Within r2SCAN+D3(BJ), RbZnP (P-6m2) is found to have a mean electron effective mass of 0.19 m_e.
Within GGA-PBEsol, Li4Si2Se5S (Cm) (remark: doubtful) is found to have a mean electron effective mass of 0.52 m_e.
Within GGA-PBEsol, Zn2AlIn3Si2N8 (C2) (remark: doubtful: it relaxed to a cell whose proportions differ from the given one's by over 8%) is found to have a mean electron effective mass of 0.20 m_e.
Within rev-vdW-DF2, SbSeO (C2) is found to have a mean electron effective mass of 0.41 m_e.
Within r²SCAN, In4GaP3As2 (Imm2) is found to have a mean electron effective mass of 0.05 m_e.
Cu2GeS2Te (Imm2) was studied in r²SCAN, where its mean electron effective mass equals 0.26 m_e.
Within HSE06+D3, a sheet of Hf2SnS6 (P-31m) (3 layers) is found to have a mean electron effective mass of 0.36 m_e.
Within r²SCAN, BeHgS2 (Pmn21) is found to have a mean electron effective mass of 0.24 m_e.
Be4Si4SbNAs6 (P1) was studied in MS-PBEl (remark: doubtful: the gap is so narrow that the bands may be inverted), where its mean electron effective mass equals 0.27 m_e.
K2MoOF5 (I4mm) was studied in GGA-PBEsol (remark: doubtful), where its mean electron effective mass equals 6.04 m_e.
Zr2TiS4Se2 (Cm) was studied in rVV10 (remark: doubtful), where its mean electron effective mass equals 0.71 m_e.
K3RbCdP2 (R3m) was studied in r2SCAN+D3(BJ), where its mean electron effective mass equals 0.29 m_e.
Mg2Cd2Se3Te (R3m) was studied in r2SCAN+D3(BJ)-ATM, where its mean electron effective mass equals 0.16 m_e.
Within BEEF-vdW, Cu2MnSiS4 (I-42m) is found to have a mean electron effective mass of 2.17 m_e.
HfPt4S4Se6 (Cm) was studied in HISS+SOC, where its mean electron effective mass equals 0.57 m_e.
Mg2CdZnSe4 (I-42m) was studied in r²SCAN, where its mean electron effective mass equals 0.17 m_e.
Sr2Ca2Bi2S (I4/mmm) was studied in BEEF-vdW (remark: doubtful), where its mean electron effective mass equals 0.09 m_e.
K2HgCl4 (C2/m) was studied in r²SCAN, where its mean electron effective mass equals 0.51 m_e.
orthorhombic strontium zirconate (Pnma) was studied in BLYP, where its mean electron effective mass equals 0.70 m_e.
BiSb3S2Se4 (Pm) was studied in rVV10, where its mean electron effective mass equals 0.23 m_e.
Within r²SCAN, InGaAl2P2SbAs (Cm) is found to have a mean electron effective mass of 0.18 m_e.
Fr2Cs2CuBr3 (Cmmm) was studied in GGA-PBEsol, where its mean electron effective mass equals 0.52 m_e.
Within PBEsol+D3(BJ), K4Si2AsP3 (Cm) is found to have a mean electron effective mass of 0.74 m_e.
hexagonal La2O3 (P-3m1) was studied in MS-PBEl (remark: doubtful), where its mean electron effective mass equals 1.38 m_e.
AlB4N4P (Cm) was studied in TM, where its mean electron effective mass equals 0.37 m_e.
Within HSE, CaSiN2 (I-42d) is found to have a mean electron effective mass of 1.14 m_e.
MgIn2Te4 (magnesium indium telluride) (Ama2) was studied in MGGAC, where its mean electron effective mass equals 0.21 m_e.
Within rev-vdW-DF2, ZrHf2Se3S3 (Cm) (remark: doubtful) is found to have a mean electron effective mass of 0.51 m_e.
An isolated sheet of SnZnSSe (P3m1) (2 layers) was studied in rVV10, where its mean electron effective mass equals 0.16 m_e.
Within LDA, InBiTe2 (R3m) is found to have a mean electron effective mass of 0.22 m_e.
An isolated sheet of Ga2TeS was studied in LDA, where its mean electron effective mass equals 0.20 m_e.
Within r²SCAN, BiAs3Se6 (P21/m) is found to have a mean electron effective mass of 0.18 m_e.